First-principles data

Task: estimate the PBE result for AuCuGe2 [#31] (in the IrAuGe2 lattice).
Answer: density of states within about 0.2 eV of the Fermi energy 0.395 states/eV per atom

Task: estimate the r2SCAN result for fluorite-type cobalt disilicide [#225] (biaxial ε∥ = -1%, (001) plane).
Answer: density of states within about 0.2 eV of the Fermi energy 0.310 states/eV per atom and Fermi-surface average of vF 8.154 10⁵ m/s

Task: estimate the PBE+D3(BJ) result for Mg3ZnSe4 [Pm-3m] (remark: doubtful).
Answer: density of states within about 0.2 eV of the Fermi energy 0.053 states/eV per atom

Q: What does PBEsol give for AgGaOS [#156] (at 5 gigapascals)?
A: The density of states within about 0.2 eV of the Fermi energy is 0.349 states/eV per atom.

Task: estimate the r2SCAN result for fcc iron (remark: not the ground state).
Answer: density of states within about 0.2 eV of the Fermi energy 0.812 states/eV per atom, Fermi-surface average of vF 4.366 10⁵ m/s, spin polarization around the Fermi energy -68.27 % and highest spin moment of any atom 2.876 μ_B
Measurements on Fe (Fm-3m) find an ordered moment of 0.7 μB (γ, for Fe, neutron diffraction).

Task: estimate the PBE result for NbSe4W [#187].
Answer: density of states within about 0.2 eV of the Fermi energy 0.462 states/eV per atom

Task: estimate the PBE result for VCr3N4 [Pmmm] (remark: not the ground state; doubtful).
Answer: density of states within about 0.2 eV of the Fermi energy 0.699 states/eV per atom, spin polarization around the Fermi energy 28.56 % and highest spin moment of any atom 2.204 μ_B

Q: What does MS2 give for a nanosheet of FeSe2Te2V (remark: doubtful)?
A: The density of states within about 0.2 eV of the Fermi energy is 0.229 states/eV per atom.

Q: What does rev-vdW-DF2 give for ordered Ga2Se0.5Te2.5 [#8] (in the Sb4SeTe5 lattice)?
A: The density of states within about 0.2 eV of the Fermi energy is 0.412 states/eV per atom.

Task: estimate the PBE result for MoN2Ti [#187] (biaxial ε∥ = -3%, (10-10) plane).
Answer: density of states within about 0.2 eV of the Fermi energy 0.375 states/eV per atom, Fermi-surface average of vF 2.362 10⁵ m/s, elastic strain energy 41.55 meV atom⁻¹ and average of the two in-plane principal stresses (tension taken as positive) -23.17 GPa

Q: What does WC give for AlB2-type holmium diboride (biaxial ε∥ = -2%, (0001) plane) (remark: doubtful)?
A: The density of states within about 0.2 eV of the Fermi energy is 4.492 states/eV per atom and the spin polarization around the Fermi energy is -91.21 %.

Q: What does r2SCAN+rVV10 give for cobalt ditelluride (CoTe2) [#164]?
A: The density of states within about 0.2 eV of the Fermi energy is 0.449 states/eV per atom and the Fermi-surface average of vF is 6.246 10⁵ m/s.

Task: estimate the AM05 result for N3Nb2Ti [#164].
Answer: density of states within about 0.2 eV of the Fermi energy 0.434 states/eV per atom

Task: estimate the PBEsol result for lithium peroxide (LiO) [#131].
Answer: density of states within about 0.2 eV of the Fermi energy 0.382 states/eV per atom and Fermi-surface average of vF 4.417 10⁵ m/s

Task: estimate the LAK result for cobalt monogermanide (CoGe) [#216].
Answer: density of states within about 0.2 eV of the Fermi energy 0.624 states/eV per atom, Fermi-surface average of vF 4.898 10⁵ m/s and E − E(P213) 643.6 meV atom⁻¹

Task: estimate the r2SCAN+rVV10 result for CoNi2 [#164].
Answer: density of states within about 0.2 eV of the Fermi energy 1.010 states/eV per atom, Fermi-surface average of vF 3.583 10⁵ m/s, spin polarization around the Fermi energy -72.81 % and highest spin moment of any atom 1.916 μ_B